Simulation summary

Q: What does r2SCAN give for the Σ = 3 asymmetrical [11̄0] tilt boundary (441)/(225) in b.c.c. tantalum (remark: a lower structure may exist; may depend on the cell's size)?
A: The smallest Ta-Ta interatomic spacing is 2.58 Å.